DFT results

Crystal & Space group & System & Theory & Electron mass by G0W0, in the lightest direction [mₑ] & Electron mass by G0W0, in the heaviest direction [mₑ] & Assured density-of-states mass of the electrons by G0W0 [mₑ] & Complexity factor of the electrons by G0W0 & Assured complexity factor of the electrons by G0W0 \\
\hline
zircon-type ThGeO$_{4}$ & - & start: r²SCAN, carriers: electrons & G0W0 from r²SCAN & 0.26 & 0.35 & 0.31 & 1 & 1 \\
InAlSb2 & P-4m2 & start: r²SCAN, carriers: electrons & G0W0 from r²SCAN & 0.09 & 0.13 & 0.08 & 1.1 & 0.9 \\
orthorhombic Hg$_{2}$ZnS$_{3}$ & Cmc2$_{1}$ & start: r²SCAN, carriers: electrons & G0W0 from r²SCAN & 0.12 & 0.13 & 0.12 & 0.9 & 0.9 \\